Calculated properties

| formula | symmetry | case | functional | result |
|---|---|---|---|---|
| Ge₂Si₅C | I4̄ | - | HSE06 hybrid DFT | ΔH_f 0.10 eV/atom |
| Hf₃Si | Pm3̄n | - | r2SCAN+SOC | density of states within about 0.4 eV of the Fermi energy 1.019 states/eV per atom |
| ordered Hf₁.₅Zr₀.₅N | C2/m | C_N (next to 4 Hf and 2 Zr), 1 in 12 | DFT (PBEsol) | density of states within about 0.4 eV of the Fermi energy 0.709 states/eV per atom |
| MnZrP | Pnma | (010) slab, 7.2 Å film | r2SCAN meta-GGA | density of states within about 0.2 eV of the Fermi energy 0.546 states/eV per atom; spin polarization around the Fermi energy -10.23 %; maximum local spin moment 3.866 μB |